{"compound": "amorphous HfO2 with 6.7 OH per 100 Å² of surface", "system": "reaction O-H* + Ru(EtCp)2 → O-Ru(EtCp)* + EtCpH (Ru(EtCp)2 = bis(ethylcyclopentadienyl)ruthenium) at a full inhibitor layer of (dimethylamino)trimethylsilane (bound by SiMe3(NMe2) + H* → SiC3H9* + C2H7N; 2.5 per nm²), less one molecule per cell,, 1.19 nm² surface unit cell, gas-phase pressure of 10 Pa", "method": "transition-state theory on optB88-vdW//r2SCAN+rVV10", "remark": "not checked against measurements; from a constrained structure, not a true saddle; one patch of a glass that a learned potential made; with estimated vibrations", "log10 of the net turnover frequency in s⁻¹ at 150 °C, neglecting competing reactions": -15.0, "log10 of the net turnover frequency in s⁻¹ at 250 °C, neglecting competing reactions": -12.1, "log10 of the net turnover frequency in s⁻¹ at 350 °C, neglecting competing reactions": -10.5}
{"compound": "amorphous Si3N4 film surface with NH2 and NH site densities of 4.3 and 4.3 nm⁻², respectively", "system": "reaction N-H* + Hf(NO3)4 → N-Hf(NO3)3* + HNO3 at a full inhibitor layer of acetylacetone (enol) (bound by Hacac + NH2* → C5H7O2* + NH3; 3.4 per nm²), less one molecule per cell,, 1.16 nm² surface unit cell, gas-phase pressure of 10 Pa", "method": "transition-state theory on HSE06-D3(BJ)//r2SCAN+rVV10", "remark": "not checked against measurements; from a constrained structure, not a true saddle; its edge-sharing tetrahedra may be unusually reactive; one patch of a glass that a learned potential made; the slab has a lower form; the true top may be higher; with estimated vibrations", "log10 of the net turnover frequency in s⁻¹ at 150 °C, neglecting competing reactions": -23.0, "log10 of the net turnover frequency in s⁻¹ at 250 °C, neglecting competing reactions": -19.1, "log10 of the net turnover frequency in s⁻¹ at 350 °C, neglecting competing reactions": -16.6}
{"compound": "pristine W(110)", "system": "reaction HfCp2Cl2 → HfC10H8Cl* + H* + H* + Cl* (in which further bonds part too; HfCp2Cl2 = dichlorobis(cyclopentadienyl)hafnium), 1.13 nm² surface unit cell, gas-phase pressure of 10 Pa", "method": "transition-state theory on optB88-vdW//r2SCAN+rVV10", "remark": "r2SCAN+rVV10 missed its lab check on sticking probabilities; other bonds change too; the adsorbed molecule has a nearly broken bond; the saddle covers only part of the step; the saddle may be that of another motion; with estimated vibrations", "log10 of the net turnover frequency in s⁻¹ at 150 °C, neglecting competing reactions": 4.1, "log10 of the net turnover frequency in s⁻¹ at 250 °C, neglecting competing reactions": 4.1, "log10 of the net turnover frequency in s⁻¹ at 350 °C, neglecting competing reactions": 4.0, "log10 of the net turnover frequency in s⁻¹ at 450 °C, neglecting competing reactions": 4.0}
{"compound": "amorphous SiO2 with 4.1 OH per 100 Å² of surface", "system": "reaction [C4H9O3P]H* + Mo(NtBu)2(NMe2)2 → [C4H9O3P]Mo(NtBu)2(NMe2)* + HNMe2 (Mo(NtBu)2(NMe2)2 = bis(tert-butylimido)bis(dimethylamido)molybdenum) at a full inhibitor layer of butylphosphonic acid (bound by BuPO3H2 + OH* → PC4H10O3* + H2O; 3.4 per nm²), less one molecule per cell,, 1.45 nm² surface unit cell, gas-phase pressure of 10 Pa", "method": "transition-state theory on r2SCAN+rVV10", "remark": "not checked against measurements; a chelated product may be lower; a lower path may exist; from a constrained structure, not a true saddle; one patch of a glass that a learned potential made; the slab has a lower form; the top may be a constrained point on the way into the layer; with estimated vibrations", "log10 of the net turnover frequency in s⁻¹ at 150 °C, neglecting competing reactions": -2.0, "log10 of the net turnover frequency in s⁻¹ at 250 °C, neglecting competing reactions": -3.1, "log10 of the net turnover frequency in s⁻¹ at 350 °C, neglecting competing reactions": -3.9}
{"compound": "pristine Ru(0001)", "system": "reaction RuCp2 → C10H9Ru* + H* (by C-H scission; RuCp2 = bis(cyclopentadienyl)ruthenium) at a full inhibitor layer of acetic acid (bound by AcOH → C2H3O2* + ½ H2; 7.6 per nm²), less one molecule per cell,, 1.57 nm² surface unit cell, gas-phase pressure of 10 Pa", "method": "transition-state theory on r2SCAN+rVV10", "remark": "not checked against measurements; assumes that the H is carried off; with estimated vibrations", "log10 of the net turnover frequency in s⁻¹ at 150 °C, neglecting competing reactions": -25.0, "log10 of the net turnover frequency in s⁻¹ at 250 °C, neglecting competing reactions": -20.3, "log10 of the net turnover frequency in s⁻¹ at 350 °C, neglecting competing reactions": -17.1}
{"compound": "amorphous Al2O3 with 7.2 OH per 100 Å² of surface", "system": "reaction [C6H5N]H* + Hf(NMe2)4 → [C6H5N]Hf(NMe2)3* + HNMe2 (Hf(NMe2)4 = tetrakis(dimethylamido)hafnium) at a full inhibitor layer of aniline (bound by aniline + OH* → C6H6N* + H2O; 4.5 per nm²), 1.11 nm² surface unit cell, gas-phase pressure of 10 Pa", "method": "transition-state theory on ωB97M-V//r2SCAN+rVV10", "remark": "not checked against measurements; from a constrained structure, not a true saddle; one patch of a glass that a learned potential made; the final products' energy is unknown; the slab has a lower form; with estimated vibrations", "log10 of the net turnover frequency in s⁻¹ at 150 °C, neglecting competing reactions": -54.4, "log10 of the net turnover frequency in s⁻¹ at 250 °C, neglecting competing reactions": -45.0, "log10 of the net turnover frequency in s⁻¹ at 350 °C, neglecting competing reactions": -38.6}
{"compound": "TiN(111), with a full layer of O in the places of the next N, and H on one O in three", "system": "reaction O-H* + SiMe2(NMe2)2 → O-SiMe2(NMe2)* + HNMe2 (SiMe2(NMe2)2 = bis(dimethylamino)dimethylsilane), 0.93 nm² cell, gas at 10 Pa", "method": "transition-state theory on optB88-vdW//r2SCAN+rVV10", "remark": "r2SCAN+rVV10 missed its lab check on sticking probabilities; from a constrained structure, not a true saddle; with estimated vibrations", "log10 of the net turnover frequency in s⁻¹ at 150 °C, neglecting competing reactions": -5.7, "log10 of the net turnover frequency in s⁻¹ at 250 °C, neglecting competing reactions": -4.4, "log10 of the net turnover frequency in s⁻¹ at 350 °C, neglecting competing reactions": -3.9, "log10 of the net turnover frequency in s⁻¹ at 450 °C, neglecting competing reactions": -3.6}